Compound; System; Method; Remark; Infrared band strength per cell for out-of-plane polarisation [km/mol]
α-cristobalite SiO2(101) with a single-silanol density of 4.9 nm⁻²; "band of the Si-O stretch of OH bonded to Si (mixed with the motion of the slab's own bonds; the higher in wavenumber of 2 such; 2 modes per cell) at the reacting site before the step O-HfCl3* + N2H4 → O-HfCl2(NHNH2)* + HCl (earlier: HfCl4 binds at O-H and loses Cl as HCl), computational cell 1.6 nm² in area"; r2SCAN+rVV10; not checked against measurements; 18